Simulation summary

BaRuN3 (space group C2/m)
functional: vdW-DF-cx
ΔE relative to Pmc21: 39.54 meV atom⁻¹